First-principles data

r2SCAN+rVV10//rev-vdW-DF2 run on dissociation of adsorbed MoI3 into MoI2* and I* on Si-terminated Mo3Si(110) (remark: the same calculation in rev-vdW-DF2 missed its lab check) finished: activation barrier from the adsorbed reactant = 0.29 eV
rev-vdW-DF2//r2SCAN+rVV10 run on Si0.5Ge0.5(100)-2×1 with one H per dimer atom, post-adsorption of 3.3 HF/nm², removal of one surface atom as GeF4(g), in-plane supercell area: 1.23 nm2 (remark: not checked against measurements; a rebuilt layer, which a real surface needn't reach; an upper bound; one random arrangement of the alloy) finished: removal energy (at the easiest site found, with any ligands taken from the surface) = 5.86 eV
r2SCAN + Boltzmann transport with a constant mean free path run on hexagonal LuNiAl (No. 189), relaxed using the r2SCAN functional (remark: this method missed its lab check; a component's sign depends on the scattering that is assumed; the bands' parts of the mean Hall coefficient nearly cancel, so unequal scattering could change even its sign; so anisotropic that a polycrystal's value can lie far from the mean) finished: ordinary weak-field Hall coefficient at 295 K (negative if electron-like) (field along a) = 0.968 ×10⁻¹⁰ m³/C, ordinary weak-field Hall coefficient at 295 K (negative if electron-like) (field along c) = -0.181 ×10⁻¹⁰ m³/C, ordinary weak-field Hall coefficient at 295 K (negative if electron-like) (averaged over directions) = 0.585 ×10⁻¹⁰ m³/C
PBE0-D3(BJ)/SMD//B3LYP-D4 run on the aqueous cleavage of the In-O bond of In(OH)2(H2O)-OSn(OH)3 (a cluster model of an oxide of In, Ga, Zn or Sn, such as IGZO or ITO) by HF2⁻, 3 further explicit waters, etchant at 1 mol/L, a path on which the metal first binds the new group (remark: this method missed its lab check; includes the metal's uptake of water; the metal may hold too few waters; forms with a further bridge, which can be much lower, were left out) finished: Gibbs energy of the reactant complex relative to the separated reactants (25 °C) = -58.2 kJ/mol, Gibbs energy of the first transition state relative to the separated reactants (In-F forms, 25 °C) = -34.0 kJ/mol, Gibbs energy of the first intermediate relative to the separated reactants (with the bond whole and a new group other than water on the metal, 25 °C) = -87.9 kJ/mol, Gibbs energy of the second transition state relative to the separated reactants (In-F forms, 25 °C) = -59.4 kJ/mol, Gibbs energy of the second intermediate relative to the separated reactants (with the bond whole and a new group other than water on the metal, 25 °C) = -86.8 kJ/mol, Gibbs energy of the product complex relative to the separated reactants (25 °C) = -65.1 kJ/mol
ωB97X-D3(BJ) run on gaseous SiF3(OCH2CF3), name: trifluoro(2,2,2-trifluoroethoxy)silane finished: Hirshfeld charge on the Si atom = 0.65 e, Hirshfeld charge on each lone F on the central Si = -0.18 e, Hirshfeld charge on the 2,2,2-trifluoroethoxo ligand = -0.11 e
DFT-r2SCAN run on amorphous In-Zn oxide (In:Zn = 5:1), O atom (bonded to 2 In and 1 Zn; 1.83 Å from the defect) at an O vacancy holding two H (charge +2; as one H on metal and a hydroxyl; the missing O was bonded to 3 In; nearest metals In at 2.1 Å, In at 2.1 Å, In at 2.3 Å, In at 3.4 Å and In at 3.6 Å) (remark: such values missed their lab check; a learned potential made the glass; includes a lasting rearrangement of the glass) finished: quadrupole coupling C_Q of ¹⁷O = -4.37 MHz, field-gradient asymmetry η = 0.28
r2SCAN on r2SCAN+rVV10 geometries run on amorphous SiO2 with 4.1 OH per nm², surface Si atom (bonded to 3 O, and to C of the adsorbate; 1.2 Å below the adsorbate-free surface's top heavy atom) beside reacted C2H2 (inserted into a surface Si-O bond), coverage 0.69 per nm² (remark: one small patch, and a learned potential made the glass; the surface is metastable, as it has a lower form; other products may be lower) finished: Bader charge of Si (ground state) = 3.13 e, Bader charge of Si (with the core hole, counting its charge) = 3.08 e
DFT-r2SCAN run on a-Ga2O3, Ga atom (bonded to 4 O and 1 H; to 5 O without the defect; 1.80 Å from the defect) at an O vacancy holding two H (charge 0; as two H on metals; the missing O was bonded to 4 Ga; nearest metals Ga at 1.8 Å, Ga at 2.1 Å, Ga at 2.2 Å, Ga at 2.3 Å and Ga at 3.2 Å) (remark: such values missed their lab check; a learned potential made the glass) finished: quadrupole coupling C_Q of ⁷¹Ga = -15.3 MHz, field-gradient asymmetry η = 0.38
r2SCAN ΔSCF on r2SCAN+rVV10 geometries run on gaseous toluene, C atom (bonded to H and 2 C; the 3rd highest in binding energy of 3 such; one of 2 alike), isolated molecule finished: core-level C 1s binding energy (from the vacuum level, calibrated to one measured line) = 290.03 eV, core-level C 1s binding-energy shift (relative to C bonded to 4 H in gaseous CH4) = -0.81 eV, initial-state part of the C 1s shift (relative to C bonded to 4 H in gaseous CH4) = 0.58 eV, final-state (screening) part of the C 1s shift (relative to C bonded to 4 H in gaseous CH4) = -1.39 eV
r2SCAN + a Boltzmann size-effect model run on hexagonal Re2C (No. 194), (11-20) surface orientation, [1-100] transport direction, no grain boundaries, purely diffuse surface scattering (remark: not checked against measurements; its bulk resistivity comes from a calculation that missed its lab check) finished: square-wire resistivity at 295 K (5 nm wide) = 42.4 μΩ cm, square-wire resistivity at 295 K (10 nm wide) = 26.6 μΩ cm, square-wire resistivity at 295 K (20 nm wide) = 18.6 μΩ cm
DFT-HSE06 run on boron ad-atom on a single freestanding sheet of 2H-phase WSe2 (remark: the same atoms are lower as another defect; such sites, shapes and spins missed their lab check) finished: net spin moment (charge +1) = 0.0 μB, distance from the B atom to its nearest neighbour, Se (charge +1) = 1.99 Å, height of the B atom above the sheet's outer atomic plane (charge +1) = 0.36 Å, Bader charge of the B atom (charge +1) = 0.48 e, net spin moment (charge 0) = 1 μB, distance from the B atom to its nearest neighbour, Se (charge 0) = 1.97 Å
rev-vdW-DF2 run on reaction RhCp(CO)2* → Rh(cyclo[CCHCHCHCH])(CO)2* + H* on Rh(111) precovered with 5.7 NH per nm², periodic surface cell of 1.57 square nanometres finished: C-H distance in the transition state (breaking bond) = 1.67 Å, magnitude of the transition state's imaginary frequency (rigid slab) = 774 cm-1, net Bader charge on the adsorbate in the transition state = -0.60 e, zero-point correction to the forward barrier = -0.21 eV